Compound  System  Theory  Remark  E_seg at the most favorable segregation site, relative to a substitutional site in bulk Ru (negative if bound) [eV]
Ni segregant at the N-terminated Ru(0001)/TiN(111) coincidence interface  one impurity atom per 1.01 nm², near-coincidence match of 16:13 surface cells, in-plane rotation 13.9°, misfit accommodated by straining TiN 0.3% and 0.3%  PBEsol  not checked against measurements; an idealized interface, with no sites tried inside the TiN  -0.51